DFT (r2SCAN) predicts that NaSr2AcF8 (sodium strontium actinium fluoride) [Pmmm, orthorhombic] has an energy above hull of 70 meV/atom, a cohesive energy of 5.34 eV/atom, a density of 4.84 g/cm³ and a formation energy with spin-orbit coupling of -4.067 eV/atom.
DFT (r2SCAN) gives SrCoC (strontium cobalt carbide) [P2_1/c, monoclinic] a formation energy of 0.0 eV/atom.
r²SCAN+rVV10 predicts that Rb3Bi2NpTe6 (rubidium bismuth neptunium telluride) [C2/m, monoclinic] has a formation energy of -1.0 eV/atom.
r²SCAN+rVV10 gives the Y-In-Bi compound YInBi2 [P4/mmm, tetragonal] a plasma frequency of 6.97 eV, a rms Fermi velocity of 9.63 ×10⁵ m/s, a resistivity times mean free path of 10.5 ×10⁻¹⁶ Ω m², a lowest plasma frequency of 6.75 eV, a highest plasma frequency of 7.08 eV and a resistivity times mean free path along best axis of 10.3 ×10⁻¹⁶ Ω m².